Calculated properties

Compound  Symmetry  Theory  Theoretical least direct gap with spin-orbit coupling [eV]
Au₂CaGeS₂Se₂  C2, no. 5  r²SCAN+rVV10  1.36
ThRu4As12  Im-3  r2SCAN meta-GGA  0.55